[r²SCAN + Landauer transport] substitutional Mn on the Ni site of the Σ9(221)[1-10] symmetric tilt grain boundary in CsCl-type NiAl, 4.06 solute atoms per nm² (remark: this method missed its lab check on pure metals' clean boundaries; a lower structure may exist; the functionals differ widely on the added resistance; what a magnetic solute adds depends strongly on the functional; may not be converged): specific resistance added to the clean boundary's = 0.12 fΩ m², specific resistance = 1.24 fΩ m², mean electron reflection probability = 56.7 %, Landauer conductance per area = 0.4588 ×10¹⁵ S/m²
[PBEsol + Landauer transport] W at the Σ5 (001) twist grain boundary in fcc Ir, substituting for Ir, 1.35 solute atoms per nm² (remark: the same calculation in r2SCAN missed its lab check on pure metals' clean boundaries; may not be converged): specific resistance added to the clean boundary's = 0.059 fΩ m², specific resistance = 0.660 fΩ m², mean electron reflection probability = 57.4 %, Landauer conductance per area = 0.8699 ×10¹⁵ S/m²
[r²SCAN + Landauer transport] Al replacing Si at the Σ = 9 (221)[1-10] symmetrical tilt grain boundary in C1 (fluorite) CoSi₂, 2.36 solute atoms per nm² (remark: this method missed its lab check on pure metals' clean boundaries; may not be converged): specific resistance added to the clean boundary's = -0.22 fΩ m², specific resistance = 1.76 fΩ m², mean electron reflection probability = 58.9 %, Landauer conductance per area = 0.3343 ×10¹⁵ S/m²
[LAK + Landauer transport] Cu solute at a symmetric Σ11 (113)/[1-10] tilt boundary in BCC Mo, substituting for Mo, 3.04 solute atoms per nm² (remark: the same calculation in r2SCAN missed its lab check on pure metals' clean boundaries; may not be converged): specific resistance added to the clean boundary's = 0.29 fΩ m², specific resistance = 1.20 fΩ m², mean electron reflection probability = 58.5 %, Landauer conductance per area = 0.4876 ×10¹⁵ S/m²
[PBEsol + Landauer transport] Mg at the Σ3 (111)[1-10] symmetric tilt grain boundary in bcc W, substituting for W, 2.87 solute atoms per nm² (remark: the same calculation in r2SCAN missed its lab check on pure metals' clean boundaries; the functionals differ widely on the added resistance; may not be converged): specific resistance added to the clean boundary's = -0.1 fΩ m², specific resistance = 1.31 fΩ m², mean electron reflection probability = 55.0 %, Landauer conductance per area = 0.4186 ×10¹⁵ S/m²
[r²SCAN + Landauer transport] Ta-doped Σ9 (221)[1-10] symmetric tilt grain boundary in fcc Rh, substituting for Rh, 1.15 solute atoms per nm² (remark: this method missed its lab check on pure metals' clean boundaries; may not be converged): specific resistance added to the clean boundary's = 0.051 fΩ m², specific resistance = 0.455 fΩ m², mean electron reflection probability = 50.7 %, Landauer conductance per area = 1.113 ×10¹⁵ S/m²
[PBEsol + Landauer transport] Ta on Ti sites of the (113) twin boundary in the C54 polymorph of TiSi₂, 1.4 solute atoms per nm², with a the shortest axis and c the longest (remark: the same calculation in r2SCAN missed its lab check on pure metals' clean boundaries; the solute hardly binds there; the solute's site lies off the boundary plane; may not be converged): specific resistance added to the clean boundary's = 0.090 fΩ m², specific resistance = 1.75 fΩ m², mean electron reflection probability = 51.2 %, Landauer conductance per area = 0.2929 ×10¹⁵ S/m²
[LAK + Landauer transport] Mg at the (11-24)[1-100] symmetric tilt grain boundary in hcp Ru, substituting for Ru, 1.55 solute atoms per nm² (remark: the same calculation in r2SCAN missed its lab check on pure metals' clean boundaries; may not be converged): specific resistance added to the clean boundary's = -0.057 fΩ m², specific resistance = 0.692 fΩ m², mean electron reflection probability = 55.0 %, Landauer conductance per area = 0.7954 ×10¹⁵ S/m²